DFT results

ZrCu4Si2 in P42/mnm
functional: r2SCAN
magnetic moment: 0.00 μB/atom